DFT results

HfTiZr2Se8 (I-42m) by PBE (remark: doubtful: the gap is so narrow that the bands may be inverted) → electron effective mass m* 1.54 m0